Calculations on ZrCp(NMe2)3 adsorbed on amorphous SiO2 with 4.1 Si-CH3 per nm² (molecular adsorption, coverage 0.69 nm⁻²) with rev-vdW-DF2//r²SCAN+rVV10 (remark: not checked against measurements; one small patch, and a learned potential made the glass) yield an adsorption energy (negative if bound) of -0.72 eV. Calculations on a surface Ga atom (bonded to 4 O, and to N of the adsorbate; 1.7 Å below the adsorbate-free surface's top heavy atom) beside intact adsorbed HfCp(NMe2)3 on pristine surface of amorphous InGaZnO₄ (surface coverage 0.86 nm⁻²) with r²SCAN ΔSCF on r²SCAN+rVV10 geometries (remark: its lab check passed, but had no case like this; one small patch, and a learned potential made the glass; its calibration, in a metal, may not carry over) yield a core-level Ga 2p3/2 binding energy (from the vacuum level of the adsorbate-free surface, calibrated to one measured line) of 1122.82 eV. With RPBE//rev-vdW-DF2, we obtain for the dissociation of adsorbed CCHCH₂CHCCH₂CH₂CHO into adsorbed CCHCH₂CCCH₂CH₂CHO and H on Ru(0001) (remark: not checked against measurements) a reaction energy (each species adsorbed separately) of -0.77 eV. Calculations on interstitial H next to interstitial H in HfO2 (Pca21) (charge +1, spin 1/2, about C1 symmetry, nucleus: Hf with 7 O at 2.03 to 2.27 Å, 4.65 Å from the atom with the most spin) with PBEsol on HSE06 geometries (remark: hardly checked against measurements for such a metal; this charge is never the stable one; the electron may be partly the host's own; the orbital term is left out, and may be large; the isotropic part lacks core polarization) yield an isotropic ¹⁷⁷Hf hyperfine coupling a of 23.5 MHz and an axial ¹⁷⁷Hf hyperfine coupling b (A∥ = a + 2b) of 0.81 MHz.